MgMnO6Ti2 (space group R3, no. 146)
functional: r2SCAN+U+rVV10
heat of formation: -3.05 eV/atom

P6Sn2Sr5 (space group Pbam, no. 55)
functional: HSE06
calculated minimum direct band gap: 1.04 eV
calculated band gap with SOC: 1.01 eV
mass density: 4.07 g/cm^3
formation energy ΔEcp relative to the most competing phases: 2 meV per atom

AuO4Rb4 (101) (space group I4/m, no. 87)
functional: r2SCAN
surface energy γ: 0.29 J/m2

I8Li2Mn3 (space group R-3m, no. 166)
functional: r2SCAN+rVV10
maximum atomic magnetic moment μ_max: 4.54 μ_B
μ_0M_s: 0.00 T
energy change from FM to the most stable non-FM ordering: -3 meV per magnetic atom

AuGa3Nd (space group I4mm, no. 107)
functional: r2SCAN
bulk modulus K: 93 GPa

calcite-type gallium orthoborate (10-14)
functional: r2SCAN+rVV10
ionization potential (IP): 7.79 eV

BiGaIn2S6 (space group P21/m, no. 11), gallium self-interstitial (Ga_i)
functional: a hydrogen-like model (on r2SCAN+rVV10's band mass)
remark: a hydrogen-like estimate
DD-RSH-CAM donor transition level below the conduction band minimum: 0.02 eV

La4OZn2 (211) (space group Fd-3m, no. 227)
functional: r2SCAN+rVV10
surface energy γ: 1.11 J/m2